Calculated properties

With HSE06 at r²SCAN's lattice, we obtain for the complex formed by beryllium substituting for gallium and zirconium substituting for gallium in monoclinic gallium oxide (q = 0, at one 4-coordinate Ga site and one 6-coordinate Ga site, point group C1) an average Be–O bond length over 2 bonds to the defect Be of 1.650 angstrom.